Computed values

Na3LiH12Si8O24 in P1
functional: r2SCAN+D3(BJ)
remark: doubtful: it includes the strain energy of another functional's geometry
mixing energy relative to NaH3Si2O6 and LiH3Si2O6 in the Fdd2 structure: 0.399 meV per atom